Computed values

When ordered GaSb0.5As0.5 in Cm, monoclinic is calculated with MS-B86bl (remark: doubtful: it includes the strain energy of another functional's geometry), the ΔH_mix relative to GaSb (R-3m) and GaAs (R-3m) is 10.97 meV per atom.